Calculated properties

MnGe3Te4 (R3m) by r2SCAN+rVV10 → crystallographic density D_x 6.21 g cm⁻³, cohesive energy E_c 3.36 eV per atom
MgZn7O8 (P3m1) by HSE06 → net magnetization 0.0 μB per atom
Ga2GeTe (Pmc21) by r2SCAN+rVV10 → largest principal effective mass of holes 0.82 m0, energy separation to the next band at the valence band maximum 0.04 eV, smallest separation ΔE_min to the next band for near-edge hole states 0.01 eV, absolute VBM offset between spin channels 0.00 eV
Ti3SnO8 (Immm) by HSE06 → computed direct band gap 3.39 eV
CaAs2O6 (P-31m), temperature: 300 by r²SCAN → κ_L along c at 300 K (r2SCAN-BTE) 7.82 W m-1 K-1
WReB4 (Pmmn) by r²SCAN → net magnetization 0.0 μB per atom
AgAlP2S6 (P-31c) by r2SCAN+rVV10 → mean atomic volume 20 Å³/atom
NaLaPt2O6 (P21/m), wavelength: 288 by HSE06 with independent particles → optical absorption coefficient at 288 nm (HSE06 bands) 26.66 per μm, ion-clamped IPA dielectric constant computed on HSE06 bands 5.62, Abbe value based on the HSE06 electronic structure 13.6
(101) Cu2CdGeTe2S2 surface (C2) by r²SCAN → E_surf 0.4 J/m²
PbBi2Te2S2 (R-3m) by HSE06+D3 → computed bandgap energy 0.6 eV
BeZr6Cl12 (R-3) by HSE06 → computed direct band gap 1.80 eV
YAgO2 (P2/c) by HSE06 → net magnetization 0.0 μB per atom
(010) CsYZnTe3 surface (Cmcm) by r²SCAN → E_surf 0.2 J/m²
NaAcS2 (R-3m) by r2SCAN+rVV10 → mean atomic volume 27 Å³/atom
Ba2HgTaO6 (Fm-3m) by r2SCAN+rVV10 → ω_p,a 3.37 eV, plasma frequency for light polarized along b 3.37 eV, plasma frequency along the c axis 3.37 eV, ħω_p (largest principal component) 3.37 eV
Ti2NbAlC2 (P63/mmc) by r²SCAN → r2SCAN logarithmically averaged phonon energy ħω_log 31.0 meV, λ⟨ω²⟩ (r2SCAN) 488 meV²